Simulation summary

crystal; symmetry; system; functional; work function [eV]; measured
PdTa₂Se₅; Cmcm, no. 63; ultrathin sheet, 2 layers; r2SCAN+D3(BJ); 5.1; -
B20 cobalt monosilicide(001) surface; -; 8.8 Å film; DFT-PBEsol; 4.6; CoSi (P213): work function 4.87 eV (polycrystal)
nickel monosilicide (NiSi); -; (001)-cut slab, about 8 Å thick, with Ge for the outermost Si; DFT-PBE; 4.5; -
AgIn; -; (100) film, about 7 Å thick (on the ordered crystal's own axes), with Al for the outermost In; DFT-PBE; 4.4; -
Pb₃S₂Se(001) surface; Immm, no. 71; 19.0 Å film; DFT-PBEsol; 4.2; -
TaNb₂CN₂(001) surface; Immm, no. 71; 14.0 Å film; DFT-PBE; 3.3; -
C11b NbSi2; I4/mmm; (001) surface, 4.1 Å film; DFT-r2SCAN; 4.4; NbSi2 (P6222): work function 4.2 eV
TaMoSe₄; C2/m, no. 12; ultrathin sheet, 2 layers; DFT-r2SCAN; 5.6; -
PdTeSe(112̄0) surface; P3m1, no. 156; 9.8 Å film; rev-vdW-DF2; 4.8; -
molybdenum mononitride (MoN); I4/mmm, no. 139; (110) surface plane, 8.0 Å film; DFT (LDA); 4.0; MoN (phase not stated): work function 5.33 eV (capacitor top electrode material)
TiPtSi(001) surface; Pnma, no. 62; 14.7 Å film; DFT (LDA); 4.2; -
palladium diphosphide (PdP₂); C2/c, no. 15; (001) surface plane, 5.0 Å film; DFT-HSE06; 5.3; -